Calculated properties

anatase titanium dioxide in #141, Cu_Ti defect, charge +2, spin 5/2, about Cs symmetry, nucleus: Ti with 6 O at 1.83 to 2.32 Å, 3.33 Å from the atom with the most spin / DD-PBE0 on HSE06 geometries (remark: hardly checked against measurements for such a metal; a lower, rearranged state exists) / isotropic hyperfine parameter a for ⁴⁷Ti 1.24 MHz / axial component of the ⁴⁷Ti hyperfine tensor, (A∥ − a_iso)/2 0.06 MHz